RPBE run on Pt_3 adsorbed on NH-for-N substituted TiN(111) (the next N layer fully replaced by NH), lowest total energy among the structures sampled, no cluster-surface reaction (remark: the same calculation in r2SCAN+rVV10 missed its lab check; rests on an intact structure that is metastable against reacting with the surface; an idealized termination) finished: energy gain per atom on clustering of isolated adatoms (positive if clustering is favorable) = 1.32 eV, detachment energy of one atom to an isolated adatom = 2.29 eV, per-atom energy with the bulk metal as zero = 2.07 eV, average binding energy per atom of the supported cluster, free-atom reference (positive = bound) = 2.76 eV
rev-vdW-DF2 run on Pt_5 on Si(111):CH₃, one CH₃ per outermost Si atom, lowest total energy among the structures sampled, no cluster-surface reaction (remark: the same calculation in r2SCAN+rVV10 missed its lab check; a larger cell may hold a lower, longer shape; includes a reaction with the surface; rests on an intact structure that is metastable against reacting with the surface) finished: energy gain per atom on clustering of isolated adatoms (positive if clustering is favorable) = -0.65 eV, detachment energy of one atom to an isolated adatom = 0.09 eV